Simulation summary

Formula	Space group	Functional	Result
IrBi2O5	#15	r2SCAN meta-GGA	theoretical density 10.48 g/cm3; energy above the convex hull of competing phases 34 meV per atom; atomisation energy per atom 4.37 eV atom⁻¹; density of states at the Fermi level 0.21 per eV per atom
K5Ga2O8N	#190	r2SCAN meta-GGA	theoretical density 3.06 g/cm3; energy above the convex hull of competing phases 42 meV per atom; atomisation energy per atom 3.92 eV atom⁻¹
Au4SrS3	#62	r2SCAN meta-GGA	theoretical density 8.80 g/cm3; energy above the convex hull of competing phases 51 meV per atom; atomisation energy per atom 3.69 eV atom⁻¹; density of states at the Fermi level 0.14 per eV per atom
Sn5Zn3Ir2	#143	r2SCAN meta-GGA	theoretical density 8.92 g/cm3; energy above the convex hull of competing phases 30 meV per atom; atomisation energy per atom 3.68 eV atom⁻¹; density of states at the Fermi level 0.27 per eV per atom